DFT results

| formula | system | theory | remark | q_Bader of the reacting Ru atom at the transition state [e] | q_Bader of the reacting C atom at the transition state [e] | q_Bader of the reacting H atom at the transition state [e] |
|---|---|---|---|---|---|---|
| bare Ru(0001) surface | reaction Hf(NEtMe)4 → C12H31HfN4* + H* (by C-H scission; Hf(NEtMe)4 = tetrakis(ethylmethylamido)hafnium) at a full inhibitor layer of butanal (bound by butanal → C4H7O* + ½ H2; 3.8 per nm²), less one molecule per cell,, simulation cell cross-section 1.57 nm² | r²SCAN+rVV10 | the inhibitors move aside, over an unknown barrier | -0.01 | 0.55 | -0.13 |